Calculated properties

Q: What does scalar-relativistic r2SCAN give for the B–Ag pair (neutral atoms, isolated) (lowest-energy electronic state found)?
A: The excitation energy from the lowest to the next electron configuration found at 1.6 Å is 0.27 eV and the excitation energy from the lowest to the next electron configuration found at 1.8 Å is 0.33 eV.

Task: estimate the PBEsol at r2SCAN's lattice result for C_Si–Hf_Si in β-trisilicon tetranitride (charge 0, C1 but nearly Cs symmetry, local vibrational mode: the highest of 2, mainly a stretch of N-C).
Answer: harm. freq. 1328 1/cm

Task: estimate the r2SCAN+rVV10 with HSE06 band edges + a polaron self-interaction correction result for Zr on Cd's site in wurtzite CdSe in P63mc (remark: spin-orbit coupling matters here, and is left out; less sure for a partly filled d or f shell).
Answer: (2+/+) level relative to the valence band maximum 1.46 eV and (2+/+) level's depth below the conduction band minimum 0.12 eV

Task: estimate the r2SCAN result for Ce-doped monoclinic Hf0.5Zr0.5O2 (P21/c) with 6.25% of cation sites substituted (lattice-matched to the polar phase's (001) plane under +3% biaxial strain, own minimum-energy orientation, cation disorder from a single Hf15Zr15Ce2O64 SQS) (remark: not checked against measurements).
Answer: tr(ε^S)/3 (static, relative) 20.3, static permittivity normal to the film at fixed strain, with its long axis in the film's plane and its twofold axis in the film's plane 22.3, direction-averaged optical permittivity 4.81, lowest principal clamped static permittivity ε^S 17.4, middle principal static relative permittivity at fixed strain 21.2 and highest principal static relative permittivity at constant strain 22.4

Task: estimate the scalar-relativistic ωB97M-V result for an isolated pair of neutral Br and I atoms (lowest electronic state found, spin-unrestricted) (remark: unlike r2SCAN's).
Answer: number of excess majority-spin electrons at a distance of 0.35 Å 0.00 and number of excess majority-spin electrons at a distance of 0.5 Å 4

Task: estimate the ωB97X-D3(BJ) result for gaseous TaCl4(OH)⁺ (doublet, cation of: tetrachloro(hydroxo)tantalum).
Answer: zero-point energy 0.509 eV, lowest harmonic frequency 35 1/cm and maximum harmonic wavenumber ν̃_max 3872 1/cm

Task: estimate the LAK on r2SCAN geometries result for an O atom (bonded to 1 Ga and 2 Zn at 1.76 to 1.93 Å) in amorphous oxide with a metal composition of In:Ga:Zn = 2:1:1 (quenched structure 7, no defects) (remark: such values missed their lab check; a learned potential made the glass).
Answer: ¹⁷O quadrupole coupling C_Q (eQV_zz/h) 4.29 MHz

Q: What does HSE06 (relaxed in HSE06) give for F on O's site in amorphous In-Ga-Zn oxide (In:Ga:Zn = 2:1:2) (at an O site originally bonded to Zn at 2.00 Å, Zn at 2.10 Å, In at 2.15 Å, In at 2.18 Å, Fermi level at the conduction band minimum, against ½F2 and ½O2) (remark: a learned potential made the glass; not checked against measurements; one site in one model)?
A: The defect formation energy, q = +1 is -1.14 eV.

Q: What does RPBE-D3//r2SCAN+rVV10 give for GeH4 on unpassivated MgO(100) (intact molecule, surface coverage 0.71 nm^-2) (remark: not checked against measurements)?
A: The electronic adsorption energy ΔE_ads, exothermic negative is -0.43 eV.

Task: estimate the PBEsol result for the band of the O-H stretch of weakly hydrogen-bonded OH bonded to Si (the lower in wavenumber of 2 such; one mode per cell) at the reacting site before the step O-HfCl3* + N2H4 → O-HfCl2(NHNH2)* + HCl (earlier: HfCl4 binds at O-H and loses Cl as HCl) on α-cristobalite SiO2(101) with 4.9 single silanols per nm² (1.6 nm² cell) (remark: not checked against measurements; rough, from few k-points).
Answer: absolute IR intensity A per cell (E ∥ surface, both directions summed) 790 km/mol

Task: estimate the PBE0-D3(BJ) result for the gas-phase reaction BiH2(SMe) → BiH + MeSH (remark: not checked against measurements; spin-orbit coupling is treated only roughly).
Answer: heat of reaction at 298 K (ΔH, negative if exothermic) 59.3 kJ/mol and ΔS of reaction at T = 298 K and p = 1 bar 134 J/(mol K)

Task: estimate the a collision-limit estimate on CCSD(T)//PBE0-D3(BJ) result for the gas-phase reaction GaH3(AsH3) → GaH3 + AsH3 (remark: not checked against measurements).
Answer: upper limit of log10 k∞ (k∞ in s⁻¹) at 200 °C 11.9, upper limit of log10 k∞ (k∞ in s⁻¹) at 300 °C 12.6 and upper limit of log10 k∞ (k∞ in s⁻¹) at 400 °C 13.0

Task: estimate the r2SCAN result for an extra Co atom in hydrogenated amorphous silicon nitride (SiN:H) with 20% H (Fermi level at mid-gap) (remark: not checked against measurements; the glass is a bond-switching model; no lower charge was tried).
Answer: ground-state charge state 0.00 e

Q: What does r2SCAN+rVV10//rev-vdW-DF2 give for gaseous In2I6 in the saturated vapor over solid In2I6 (molecular solid, P21/c, 2 f.u. per primitive cell, assumed isostructural with the gallium analogue) (remark: the same calculation in rev-vdW-DF2 missed its lab check on differences between like compounds; melting and decomposition are ignored; the real compound may be bridged, and far less volatile)?
A: The gas-phase mole fraction at the 1 Torr saturation temperature is 0.92.

Q: What does LAK on r2SCAN geometries give for an H atom (neighbours Ga at 1.63 Å (which has 3 O), Zn at 1.97 Å (3 O); nearest O at 2.72 and 2.87 Å) at an O vacancy holding one H (charge +1; as H on metal; the missing O was bonded to 1 Ga and 3 Zn; nearest metals Ga at 1.8 Å, Zn at 1.9 Å, Zn at 2.9 Å, Zn at 3.1 Å and Ga at 3.3 Å) in a-InGaZnO4 (cooling rate 3 K/ps) (remark: such values missed their lab check, which had only other elements; a learned potential made the glass; includes a lasting rearrangement of the glass)?
A: The C_Q(²H) is 0.066 MHz and the asymmetry parameter η of the electric field gradient tensor is 0.19.

Q: What does HSE06 give for interstitial N in a stack of orthorhombic Hf0.5Zr0.5O2 between TiN(111) electrodes with 5.6 more O per nm² (1.4 Å from the outermost atomic plane of the electrode at interface 2, 6.3×10¹³ cm⁻²) (remark: one site in one model; the defect moves or rebonds away from this site; run without spin)?
A: The Bader electrons gained by the electrode from the defect is -1.05 and the Bader charge of the N atom is -1.77 e.

Task: estimate the HSE06 on r2SCAN geometries result for a Ga atom (neighbours O at 1.81, 1.83 and 1.91 Å; H at 1.59 Å; nearest metal Zn at 2.87 Å; 1.59 Å from the defect) at an O vacancy holding one H (charge +1; as H on metal; the missing O was bonded to 2 Ga and 1 Zn; nearest metals Ga at 1.7 Å, Zn at 1.8 Å, Ga at 3.0 Å, Zn at 3.5 Å and Zn at 3.5 Å) in amorphous GaZnO_x (Ga/Zn = 1/5) (remark: such values missed their lab check; a learned potential made the glass; includes a lasting rearrangement of the glass).
Answer: C_Q(⁷¹Ga) 19.7 MHz and asymmetry parameter η of the electric field gradient tensor 0.30

Q: What does scalar-relativistic Hartree-Fock give for the S–Pd pair (neutral atoms, isolated) (pair energy minus the sum of the isolated-atom energies, lowest state found) (remark: not checked against measurements)?
A: The interaction energy ΔE_int at 0.6 Å is 772.6 eV, the interaction energy ΔE_int at 0.7 Å is 470.8 eV, the interaction energy ΔE_int at 0.8 Å is 288.5 eV, the interaction energy ΔE_int at 0.9 Å is 172.0 eV, the interaction energy ΔE_int at 1 Å is 103.7 eV and the interaction energy ΔE_int at 1.1 Å is 63.79 eV.

Task: estimate the r2SCAN result for Nb substituting for Al at the (110) antiphase boundary in cubic intermetallic IrAl in Pm-3m (fault vector 1/2[1-11], slid laterally off the ideal configuration) (remark: not checked against measurements; the reference site may not be converged).
Answer: segregation energy at the site closest to the fault plane (negative = bound) -1.249 eV

Q: What does PBE0-D3(BJ) on r2SCAN+rVV10 geometries give for the reaction Si-F + H2 → Si-H + HF of one molecule with one Si-F bond in amorphous fluorinated silicon oxide (SiOF) with 7 at.% fluorine (simulation cell Si36F8O68) (one representative site, reacting bond 1.58 Å, attacked Si coordinated by F (1.58 Å) and 3 O (1.60, 1.61, 1.61 Å), leaving F by 1 Si) (remark: the same calculation in r2SCAN+rVV10 missed its lab check on reaction energies; the glass is a bond-switching model)?
A: The energy change on reaction (starting from the free gas and the empty glass, by-product lost to the gas phase, negative if energetically favoured) is 1.28 eV.

Q: What does r2SCAN+rVV10 give for the removal of one surface atom as SiBr(g) on Si(110), with one H on each top Si atom, after replacing 9.6 H per nm² by Br (1.25 nm² cell) (remark: not checked against measurements; a rebuilt layer, which a real surface needn't reach; an upper bound)?
A: The ΔE_rem (minimum over sites found, any ligands supplied by the surface) is 5.33 eV.

Q: What does transition-state theory on rev-vdW-DF2//r2SCAN+rVV10 give for the reaction CH3(g) + H* → CH4(g) (abstraction by a radical) at a surface Si atom on H-covered 3C-SiC(001)-2×1 (1.52 nm² cell) (remark: r2SCAN+rVV10 missed its lab check on barriers)?
A: The log10 r (r in s⁻¹ per free site), from the gas phase at 1 Torr and 1100 °C is 4.2, the log10 r (r in s⁻¹ per free site), from the gas phase at 1 Torr and 1350 °C is 4.3 and the log10 r (r in s⁻¹ per free site), from the gas phase at 1 Torr and 1600 °C is 4.4.

Q: What does r2SCAN give for Cu interstitial in a-Ti38B25N37 (geometry-optimized from the largest cavities, site average) (remark: a learned potential made the glass)?
A: The atoms-in-molecules (AIM) charge on Cu in its relaxed site is 0.32 e, the volume enclosed by the zero-flux surfaces around Cu at its equilibrium site is 11.6 Å3, the m_Cu at the local minimum is 0.0 μB and the relaxed NN distance around Cu is 1.96 Å.

Task: estimate the r2SCAN-D4//ωB97X-D3(BJ) result for the gas-phase dissociation Si(SiMe3)F2 → SiF2 + SiMe3 (remark: not checked against measurements).
Answer: bond dissociation energy at 0 K 1.56 eV